DFT results

r2SCAN+rVV10 run on C₉H₁₃Cl₂NO₂ (P2₁) finished: b-axis hole mass mh,b = 6.9 m0, hole effective mass at 4° from the c* axis = 38 m0
r2SCAN meta-GGA run on BaSnP₂O₈ (P3̄) finished: electron effective mass mn* (density of states) = 0.65 m0, 300 K effective density of conduction-band states NC = 1.3e+19 cm⁻³, energy offset of the second conduction band from the first = 2.90 eV, hole effective mass mh* = 2.2 m0, hole density-of-states effective mass = 3.9 m0, effective density of states in the valence band at room temperature = 2e+20 cm⁻³
r2SCAN+rVV10 run on BiCu₃O₈Se₂I (Pmmn) finished: abs(m_spin) on Cu (SOC) = 0.66 μ_B, total spin moment (SOC included) = 2.99 μB per formula unit
r2SCAN meta-GGA run on Ga₄Pd₆Y (P6̄m2) finished: E_f = -0.79 eV atom⁻¹